According to DD-PBE0 on HSE06 geometries, Li on Ga's site next to P on N's site in wurtzite GaN [P63mc] (charge +1, spin 1/2, about C1 symmetry) (remark: this charge is never the stable one) has a net spin magnetization summed over all Ga sites of 0.12 electrons, a net spin magnetization summed over all Li sites of 0.02 electrons, a net spin magnetization summed over all N sites of 0.40 electrons and a net spin magnetization summed over all P sites of 0.45 electrons.